Computed values

Cd₄Hg₂S₃TeSe₂ (Cm), (001) biaxial strain, ε = -2.4% | HSE06 | calculated direct gap Eg,dir 0.625 eV